DFT results

1. Ni2InTaO6 (R3): LDA+U largest atomic spin magnetic moment 1.737 μ_B
2. La2YLuO6 (P21/c), Eu atom occupying a La lattice site, 1/8 substitution: HISS computed energy of the lowest unoccupied state relative to the highest occupied state 4.469 eV, total spin magnetic moment of the cell 6 μ_B, largest atomic spin magnetic moment 5.943 μ_B
3. monoclinic trilithium hexafluorovanadate, neutral vacancy on the Li sublattice (site 5 of 5), periodic cell with 60 atoms: r²SCAN total spin magnetic moment of the cell 11 μ_B, largest atomic spin magnetic moment 1.592 μ_B
4. Sc2Pt3CuSi4 (P-4m2), Ag atom occupying a Pt lattice site (12-fold site), 1/12 substitution: TM (remark: doubtful: it includes the strain energy of another functional's geometry) substitution energy E_sub 1.82 eV
5. Rh4Co (I4/m), (110) surface, 8.3 Å film: HISS mean density of states in a window of roughly ±0.2 eV centred on EF 0.345 states/eV per atom, spin polarisation in the vicinity of the Fermi level -49.75 %, largest atomic spin magnetic moment 2.493 μ_B
6. B6N3P2As (P3m1), neutral N-on-P antisite (site 2 of 2), periodic cell with 48 atoms: PBEsol mean density of states in a window of roughly ±0.4 eV centred on EF 0.055 states/eV per atom
7. Sr3Cr2O8 (C2): HSE12s computed energy of the lowest unoccupied state relative to the highest occupied state 2.939 eV, largest atomic spin magnetic moment 1.007 μ_B
8. stannite Cu2CdSnS4 (I-42m), Te substituting for Cu, 1 in 8: r2SCAN+rVV10 (remark: doubtful) substitution energy E_sub 2.60 eV
9. Hf2Pt2AlSb (I-42d), (110) surface, 6.6 Å film: vdW-DF-cx (remark: doubtful: it includes the strain energy of another functional's geometry) surface energy γ 2.14 J/m2
10. IrCu2Al9 (P4/mmm), neutral Al-on-Cu antisite, periodic cell with 48 atoms: r²SCAN mean radial shift ⟨Δr⟩ of the defect's first neighbours (negative if inward) 0.040 angstrom, largest displacement magnitude among host-lattice atoms 0.051 angstrom
11. Mg2ZnCd2HgTe6 (Cm): r²SCAN computed band gap Eg 1.37 eV
12. MoCu3Te4 (P-43m): PBEsol+DMFT largest persistent d-electron local moment in the paramagnet 0.600 μ_B, largest instantaneous d-shell magnetic moment 1.884 μ_B
13. Ba4Zn2In (R-3m), (11-20) surface, 8.6 Å film: PBEsol surface energy γ 0.45 J/m2
14. 2H-CdI2 (P-3m1), sheet, 3 layers: PBE0@PBE valence band maximum below the vacuum level 7.27 eV
15. enargite Cu3AsS4, Fe atom occupying a Cu lattice site (site 1 of 2), 1/12 substitution: r2SCAN+rVV10 (remark: doubtful: it includes the strain energy of another functional's geometry) substitution energy E_sub 0.18 eV
16. TiNb2Ga2, (100) film, about 14 Å thick (on the ordered crystal's own axes), with In for the outermost Ga: HSE06 (remark: doubtful) work function 4.09 eV
17. Ba4C2N4Br2ICl (P1): HSE06 computed band gap Eg 4.88 eV
18. CuCd2GaTe4 (I-42m), neutral Ga-on-Cu antisite, 32-atom supercell, referenced to the pure elements: r2SCAN+D4+SOC (remark: doubtful: it includes the strain energy of another functional's geometry) defect formation enthalpy ΔHf 1.23 eV
19. MgBiO3 (R3): r²SCAN formation enthalpy -1.78 eV per atom
20. Fe2HfF8 (I-42m), (110) surface, 7.0 Å film: HSE06 conduction band minimum below the vacuum level 3.47 eV
21. Ga3AlP2As2 (Amm2), neutral O interstitial, 32-atom supercell, referenced to the pure elements: PBEsol defect formation enthalpy ΔHf -1.97 eV
22. Li4Ba2SrCaBi4 (C2/m): HSE06 mean separation ⟨d⟩ between strontium and its 12 closest neighbors 3.390 angstrom, mean separation ⟨d⟩ between calcium and its 12 closest neighbors 3.358 angstrom
23. (110) Ru2GeSn surface (P4/mmm), 4.4 Å thin film: r²SCAN nearest-neighbor distance averaged over all atoms 2.597 angstrom, film thickness (nucleus to nucleus) 2.472 angstrom, minimum nearest-neighbour distance 2.538 angstrom
24. PbCO2Cl (C2/m), (110) surface, 12.4 Å film: r²SCAN conduction band minimum below the vacuum level 3.31 eV